MgLaPd₄In₂ intermetallic (R3̄m, no. 166) by MACE-MPA-0 (machine-learned potential) -> formation energy from the elements -0.7 eV/atom